Simulation summary

When a pair made of an Al-on-Mg substitution and a Ti-on-Mg substitution in MgO (charge +1, spin 1, about C2v symmetry, nucleus: Mg with 6 O at 2.09 to 2.30 Å, 2.98 Å from the atom with the most spin, mean of 2 alike) is calculated with HSE06, the quadrupole coupling eQVzz/h of ²⁵Mg is 6.00 MHz, the field-gradient asymmetry η is 0.18, the net spin on the atom (in its Voronoi cell) is 0.011 electrons and the net d spin on the atom (in its PAW sphere) is 0.001 electrons.